Simulation summary

compound	space group	system	method	calculated band gap E_g [eV]
AgMgGaTe3	Cm	start: r²SCAN	GW (G₀W₀@r2SCAN)	1.28
CaAl2O4	P2_1	-	HSE06	6.01